Simulation summary

triclinic TaC2O6 in P1 was studied in r2SCAN+rVV10, where its cell volume per atom equals 12.9 Å^3/atom.